At the DFT-r2SCAN level, Mg16AuAl12 (Cm) shows a resistivity times mean free path along worst axis of 20.7 ×10⁻¹⁶ Ω m². According to DFT-r2SCAN, PrFe2Si2 (I4/mmm) has a resistivity times mean free path along worst axis of 23.7 ×10⁻¹⁶ Ω m² and a spin polarisation of current of 79 %. At the r2SCAN+U level, SrAcCoO4 (Ama2) shows a resistivity times mean free path along worst axis of 350 ×10⁻¹⁶ Ω m² and a spin polarisation of current of 100 %. At the DFT-r2SCAN level, CaLa2Zn8 (Immm) shows a resistivity times mean free path along worst axis of 28.6 ×10⁻¹⁶ Ω m².